PBEsol+DMFT run on Cr2Br7Cl [Cm], on the lattice of Mo2Br7Cl finished: largest screened d-shell local moment in the paramagnetic phase = 3.034 Bohr magnetons, largest instantaneous d-shell magnetic moment = 3.260 Bohr magnetons
rev-vdW-DF2 run on AuHSe [P1̄] (remark: doubtful) finished: cell length c = 9.705 Å